Computed values

When LaNi₃Rh₂ (space group No. 65) is calculated with r2SCAN, the calculated band gap is 0.00 eV.